First-principles data

Pb₇S₅SeTe (Imm2), neutral Vac(S) center (site 2 of 5), 28-atom supercell, elemental reference states by SOGGA (remark: doubtful: it includes the strain energy of another functional's geometry) => formation enthalpy 2.23 eV
Y₆P₅As (C2/m), neutral Arᵢ center, 36-atom supercell, elemental reference states by r2SCAN+D3(BJ)-ATM => formation enthalpy 6.69 eV
Mo₃WS₂Se₆ (Pm), neutral Se(S) center (next to 2 Mo and 1 W), 24-atom supercell, elemental reference states by HSE06 (remark: doubtful: it includes the strain energy of another functional's geometry) => formation enthalpy 0.29 eV
SnAlS₂ (R-3m), neutral S(Al) center, 28-atom supercell, elemental reference states by LDA (remark: doubtful: it includes the strain energy of another functional's geometry) => formation enthalpy 3.48 eV
CdSb₂ (I4₁22), neutral Cdᵢ center, in the cadmium-rich limit, using a cell of 24 atoms by optB88-vdW (remark: doubtful: it includes the strain energy of another functional's geometry) => formation enthalpy 0.56 eV
Al₂GaNiRh₂Ti₃ (Amm2), neutral Vac(Rh) center, 27-atom supercell, elemental reference states by r2SCAN+rVV10 => formation enthalpy 3.48 eV
InPdTiMg (P4mm), neutral Vac(Mg) center, 32-atom supercell, elemental reference states by PBEsol => formation enthalpy 1.35 eV
La₈P₄S₃ (C2/m), neutral Vac(S) center (site 1 of 2), 30-atom supercell, elemental reference states by mBEEF (remark: doubtful: it includes the strain energy of another functional's geometry) => formation enthalpy 5.17 eV
BaSrMg4 (F-43m), neutral Sr interstitial, 24-atom cell, from the pure elements by PBEsol => formation enthalpy 2.28 eV
Al₂CuMo₅ (P-4m2), neutral Mo(Cu) center, 32-atom supercell, elemental reference states by PBEsol => formation enthalpy -1.61 eV
In3Ga5Se6S2 (Pm), neutral Se vacancy (site 5 of 6), 32-atom cell, from the pure elements by r2SCAN (remark: doubtful: it includes the strain energy of another functional's geometry) => formation enthalpy 2.13 eV
SnMnNa₂Br₆ (R3), neutral Na(Sn) center, 40-atom supercell, elemental reference states by HSE06 (remark: doubtful: it includes the strain energy of another functional's geometry) => formation enthalpy -0.91 eV
CuNiYMg (F-43m), neutral Vac(Ni) center, 32-atom supercell, elemental reference states by rMS-RPBEl (remark: doubtful: it includes the strain energy of another functional's geometry) => formation enthalpy 0.39 eV
GaIr₃Y₂ (R-3m), neutral Ga(Ir) center, 24-atom supercell, elemental reference states by r2SCAN-L (remark: doubtful: it includes the strain energy of another functional's geometry) => formation enthalpy 0.52 eV
ordered AlP₀.₄Sb₀.₆ (I-4m2), neutral Vac(Al) center (site 2 of 3), 50-atom supercell, elemental reference states by HSE06 (remark: doubtful: it includes the strain energy of another functional's geometry) => formation enthalpy 2.79 eV
CuGa4AlTe8 (P-42m), neutral Cu-on-Ga antisite, 28-atom cell, from the pure elements by r2SCAN => formation enthalpy 1.13 eV